First-principles data

1. ordered In0.5GaAl0.5O3 [No. 8], Co_Ga (site 1 of 2), 1 out of 6: DFT-r2SCAN (remark: doubtful: it includes the strain energy of another functional's geometry) substitution energy E_sub 2.73 eV
2. K3B2Nb3O12 [P31m], Ba substituting for K, 1 in 6: DFT (LDA) (remark: doubtful: it includes the strain energy of another functional's geometry) substitution energy E_sub -2.39 eV